Computed values

LAK with a full core hole on r2SCAN geometries gives an O atom (neighbours Ga at 1.93 Å (which has 5 O), Zn at 2.04 Å (4 O), In at 2.19 Å (6 O), In at 2.22 Å (6 O)) in InGaZnO₄ quenched into the amorphous state at 270 K ps⁻¹ (quenched sample no. 4, free of defects, convolved with a 1 eV broadening function, energies calibrated on the observed peak of ZnO) (remark: such values missed their lab check; a learned potential made the glass) a photon energy at which the O K-edge absorption cross section first reaches 0.25 Mb of 532.19 eV, a center of gravity of the O K-edge absorption from 528 to 548 eV of 538.39 eV, an O K-edge XANES peak energy (peak 1 of 2) of 533.9 eV and an energy position of oxygen K-edge XANES peak 2 of 2 of 539.4 eV. LAK with a full core hole on r2SCAN geometries gives an O atom (of a hydroxyl; neighbours Ga at 1.90 Å (which has 4 O), Ga at 1.97 Å (5 O); H at 0.971 Å; 0.97 Å from the defect) at interstitial H (charge +1; as a hydroxyl; nearest metals Ga at 2.4 Å, Ga at 2.4 Å, Zn at 2.4 Å, Ga at 2.7 Å and Zn at 2.8 Å) in amorphous 1:2:1 indium-gallium-zinc oxide (broadening width 1 eV, energies corrected to reproduce the experimental peak in ZnO) (remark: such values missed their lab check; a learned potential made the glass) a photon energy at which the O K-edge absorption cross section first reaches 0.25 Mb of 534.27 eV, a center of gravity of the O K-edge absorption from 528 to 548 eV of 539.38 eV and an O K-edge absorption peak energy (single peak) of 536.4 eV. r2SCAN with half a core hole predicts that an O atom (neighbours Ga at 1.90 Å (which has 5 O), In at 2.12 Å (6 O), In at 2.22 Å (6 O), Zn at 2.27 Å (5 O)) in amorphous In-Ga-Zn oxide (In:Ga:Zn = 4:1:1) (defect-free, quenched sample 4, rearranged to a lower form, 1 eV broadening, energy scale calibrated to ZnO's measured peak) (remark: such values missed their lab check; a learned potential made the glass) has a photon energy at which the O K-edge absorption cross section first reaches 0.25 Mb of 531.83 eV, a center of gravity of the O K-edge absorption from 528 to 548 eV of 538.53 eV, an O K-edge XANES peak energy (peak 1 of 2) of 534.5 eV and an energy position of oxygen K-edge XANES peak 2 of 2 of 539.5 eV. r2SCAN with a full core hole predicts that an O atom (neighbours Ga at 1.90 Å (which has 5 O), Zn at 1.91 Å (4 O), Zn at 2.12 Å (5 O), In at 2.16 Å (6 O)) in amorphous In-Ga-Zn oxide (In:Ga:Zn = 3:1:1) (defect-free, quenched sample 1, 1 eV broadening, energy scale calibrated to ZnO's measured peak) (remark: such values missed their lab check; a learned potential made the glass) has a photon energy at which the O K-edge absorption cross section first reaches 0.25 Mb of 532.61 eV, a center of gravity of the O K-edge absorption from 528 to 548 eV of 538.42 eV, an O K-edge XANES peak energy (peak 1 of 2) of 535.7 eV and an energy position of oxygen K-edge XANES peak 2 of 2 of 539.9 eV. r2SCAN with a full core hole predicts that an O atom (of a hydroxyl; neighbours Ga at 1.99 Å (which has 4 O), Zn at 2.03 Å (4 O), Zn at 2.15 Å (4 O); H at 0.969 Å; 0.97 Å from the defect) at interstitial H (charge +1; as a hydroxyl; nearest metals Ga at 2.4 Å, Zn at 2.4 Å, Zn at 2.6 Å, Ga at 3.2 Å and Zn at 3.4 Å) in amorphous In-Ga-Zn oxide (In:Ga:Zn = 1:3:6) (1 eV broadening, energy scale calibrated to ZnO's measured peak) (remark: such values missed their lab check; a learned potential made the glass) has a photon energy at which the O K-edge absorption cross section first reaches 0.25 Mb of 533.89 eV, a center of gravity of the O K-edge absorption from 528 to 548 eV of 539.41 eV, an O K-edge XANES peak energy (peak 1 of 3) of 535.7 eV, an energy position of oxygen K-edge XANES peak 2 of 3 of 539.3 eV and an O K-edge XAS peak energy E_peak (3rd of 3) of 544.1 eV. r2SCAN with half a core hole gives an O atom (neighbours Ga at 1.77 Å (which has 4 O), Ga at 1.94 Å (3 O), Ga at 1.95 Å (6 O); 3.23 Å from the defect) at an O vacancy (charge 0; the missing O was bonded to 3 Ga; nearest metals Ga at 1.7 Å, Ga at 1.9 Å, Ga at 3.1 Å, Ga at 3.2 Å and Ga at 3.7 Å) in glassy Ga₂O₃ (broadening width 1 eV, energies corrected to reproduce the experimental peak in ZnO) (remark: such values missed their lab check; a learned potential made the glass; includes a lasting rearrangement of the glass) a photon energy at which the O K-edge absorption cross section first reaches 0.25 Mb of 532.83 eV, a center of gravity of the O K-edge absorption from 528 to 548 eV of 539.57 eV, an O K-edge XANES peak energy (peak 1 of 3) of 535.2 eV, an energy position of oxygen K-edge XANES peak 2 of 3 of 538.7 eV and an O K-edge XAS peak energy E_peak (3rd of 3) of 545.6 eV. r2SCAN with a full core hole gives an O atom (neighbours In at 2.16 Å (which has 5 O), In at 2.16 Å (5 O), Ga at 2.17 Å (5 O), In at 2.24 Å (6 O)) in amorphous 3:1:2 indium-gallium-zinc oxide (quenched sample no. 4, free of defects, convolved with a 1 eV broadening function, energies calibrated on the observed peak of ZnO) (remark: such values missed their lab check; a learned potential made the glass) a photon energy at which the O K-edge absorption cross section first reaches 0.25 Mb of 530.99 eV, a center of gravity of the O K-edge absorption from 528 to 548 eV of 538.53 eV, an O K-edge XANES peak energy (peak 1 of 3) of 532.9 eV, an energy position of oxygen K-edge XANES peak 2 of 3 of 535.9 eV and an O K-edge XAS peak energy E_peak (3rd of 3) of 539.3 eV. r2SCAN with half a core hole gives an O atom (neighbours In at 2.04 Å (which has 6 O), In at 2.10 Å (6 O), In at 2.11 Å (6 O)) in a-In-Ga-O (cation ratio In:Ga = 3:1) (quenched sample no. 3, free of defects, convolved with a 1 eV broadening function, energies calibrated on the observed peak of ZnO) (remark: such values missed their lab check; a learned potential made the glass) a photon energy at which the O K-edge absorption cross section first reaches 0.25 Mb of 530.89 eV, a center of gravity of the O K-edge absorption from 528 to 548 eV of 538.53 eV, an O K-edge XANES peak energy (peak 1 of 4) of 533.1 eV, an energy position of oxygen K-edge XANES peak 2 of 4 of 535.2 eV, an O K-edge XAS peak energy E_peak (3rd of 4) of 538.2 eV and an energy of the 4th of 4 peaks in the oxygen K-edge X-ray absorption spectrum of 541.8 eV. r2SCAN with a full core hole predicts that an O atom (neighbours Zn at 1.98 Å (which has 4 O), In at 2.10 Å (6 O), In at 2.15 Å (6 O), In at 2.28 Å (6 O)) in amorphous In-Ga-Zn oxide (In:Ga:Zn = 5:1:6) (defect-free, quenched sample 3, 1 eV broadening, energy scale calibrated to ZnO's measured peak) (remark: such values missed their lab check; a learned potential made the glass) has a photon energy at which the O K-edge absorption cross section first reaches 0.25 Mb of 531.56 eV, a center of gravity of the O K-edge absorption from 528 to 548 eV of 538.41 eV, an O K-edge XANES peak energy (peak 1 of 4) of 533.3 eV, an energy position of oxygen K-edge XANES peak 2 of 4 of 537.1 eV, an O K-edge XAS peak energy E_peak (3rd of 4) of 540.3 eV and an energy of the 4th of 4 peaks in the oxygen K-edge X-ray absorption spectrum of 544.7 eV. r2SCAN with half a core hole predicts that an O atom (neighbours Ga at 1.78 Å (which has 4 O), Ga at 1.85 Å (4 O), In at 2.16 Å (6 O); 2.92 Å from the defect) at an O vacancy (charge +2; the missing O was bonded to 1 In and 2 Ga; nearest metals Ga at 2.6 Å, In at 2.7 Å, Ga at 2.8 Å, Zn at 3.3 Å and Ga at 3.3 Å) in amorphous In-Ga-Zn oxide (In:Ga:Zn = 2:1:2) (1 eV broadening, energy scale calibrated to ZnO's measured peak) (remark: such values missed their lab check; a learned potential made the glass) has a photon energy at which the O K-edge absorption cross section first reaches 0.25 Mb of 532.50 eV, a center of gravity of the O K-edge absorption from 528 to 548 eV of 539.18 eV, an O K-edge XANES peak energy (peak 1 of 3) of 534.5 eV, an energy position of oxygen K-edge XANES peak 2 of 3 of 536.3 eV and an O K-edge XAS peak energy E_peak (3rd of 3) of 538.0 eV. LAK with a full core hole on r2SCAN geometries predicts that an O atom (neighbours In at 2.09 Å (which has 5 O), In at 2.15 Å (5 O), In at 2.31 Å (5 O), In at 2.51 Å (5 O); 2.47 Å from the defect) at an O vacancy (charge +2; the missing O was bonded to 4 In; nearest metals In at 2.2 Å, In at 2.5 Å, In at 2.6 Å, In at 2.6 Å and In at 3.7 Å) in amorphous In-Ga-Zn oxide (In:Ga:Zn = 10:1:1) (1 eV broadening, energy scale calibrated to ZnO's measured peak) (remark: such values missed their lab check; a learned potential made the glass) has a photon energy at which the O K-edge absorption cross section first reaches 0.25 Mb of 531.18 eV, a center of gravity of the O K-edge absorption from 528 to 548 eV of 538.02 eV, an O K-edge XANES peak energy (peak 1 of 3) of 533.1 eV, an energy position of oxygen K-edge XANES peak 2 of 3 of 537.3 eV and an O K-edge XAS peak energy E_peak (3rd of 3) of 545.4 eV. r2SCAN with a full core hole predicts that an O atom (neighbours In at 2.07 Å (which has 6 O), In at 2.10 Å (6 O), In at 2.17 Å (6 O)) in amorphous In2O3 (defect-free, quenched sample 4, 1 eV broadening, energy scale calibrated to ZnO's measured peak) (remark: such values missed their lab check; a learned potential made the glass) has a photon energy at which the O K-edge absorption cross section first reaches 0.25 Mb of 531.26 eV, a center of gravity of the O K-edge absorption from 528 to 548 eV of 538.23 eV, an O K-edge XANES peak energy (peak 1 of 3) of 533.1 eV, an energy position of oxygen K-edge XANES peak 2 of 3 of 537.8 eV and an O K-edge XAS peak energy E_peak (3rd of 3) of 545.0 eV. r2SCAN with half a core hole predicts that an O atom (neighbours Ga at 1.90 Å (which has 5 O), Zn at 2.16 Å (4 O), In at 2.16 Å (5 O), Zn at 2.17 Å (5 O); 2.49 Å from the defect) at an O vacancy (charge +2; the missing O was bonded to 3 In and 1 Ga; nearest metals In at 2.3 Å, In at 2.3 Å, Ga at 2.5 Å, In at 2.6 Å and In at 3.4 Å) in amorphous 5:1:3 indium-gallium-zinc oxide (broadening width 1 eV, energies corrected to reproduce the experimental peak in ZnO) (remark: such values missed their lab check; a learned potential made the glass) has a photon energy at which the O K-edge absorption cross section first reaches 0.25 Mb of 531.46 eV, a center of gravity of the O K-edge absorption from 528 to 548 eV of 538.59 eV, an O K-edge XANES peak energy (peak 1 of 2) of 534.2 eV and an energy position of oxygen K-edge XANES peak 2 of 2 of 541.2 eV. r2SCAN with half a core hole gives an O atom (neighbours Ga at 1.88 Å (which has 4 O), Ga at 2.02 Å (5 O), In at 2.17 Å (6 O)) in amorphous 1:3:2 indium-gallium-zinc oxide (quenched sample no. 3, free of defects, convolved with a 1 eV broadening function, energies calibrated on the observed peak of ZnO) (remark: such values missed their lab check; a learned potential made the glass) a photon energy at which the O K-edge absorption cross section first reaches 0.25 Mb of 531.69 eV, a center of gravity of the O K-edge absorption from 528 to 548 eV of 538.94 eV, an O K-edge XANES peak energy (peak 1 of 2) of 533.4 eV and an energy position of oxygen K-edge XANES peak 2 of 2 of 541.9 eV. LAK with a full core hole on r2SCAN geometries predicts that an O atom (neighbours In at 2.08 Å (which has 4 O), In at 2.09 Å (5 O), In at 2.21 Å (6 O); 2.28 Å from the defect) at an O vacancy (charge +2; the missing O was bonded to 4 In; nearest metals In at 2.3 Å, In at 2.3 Å, In at 2.6 Å, In at 2.6 Å and In at 3.3 Å) in amorphous 4:2:3 indium-gallium-zinc oxide (broadening width 1 eV, energies corrected to reproduce the experimental peak in ZnO) (remark: such values missed their lab check; a learned potential made the glass) has a photon energy at which the O K-edge absorption cross section first reaches 0.25 Mb of 531.09 eV, a center of gravity of the O K-edge absorption from 528 to 548 eV of 538.14 eV, an O K-edge XANES peak energy (peak 1 of 3) of 532.5 eV, an energy position of oxygen K-edge XANES peak 2 of 3 of 536.9 eV and an O K-edge XAS peak energy E_peak (3rd of 3) of 539.0 eV. r2SCAN with a full core hole predicts that an O atom (neighbours Zn at 1.90 Å (which has 4 O), In at 2.12 Å (5 O), Zn at 2.17 Å (5 O), In at 2.18 Å (6 O)) in a-In-Zn-O (cation ratio In:Zn = 1:3) (quenched sample no. 3, free of defects, convolved with a 1 eV broadening function, energies calibrated on the observed peak of ZnO) (remark: such values missed their lab check; a learned potential made the glass) has a photon energy at which the O K-edge absorption cross section first reaches 0.25 Mb of 531.83 eV, a center of gravity of the O K-edge absorption from 528 to 548 eV of 538.50 eV, an O K-edge XANES peak energy (peak 1 of 3) of 534.1 eV, an energy position of oxygen K-edge XANES peak 2 of 3 of 537.8 eV and an O K-edge XAS peak energy E_peak (3rd of 3) of 541.9 eV.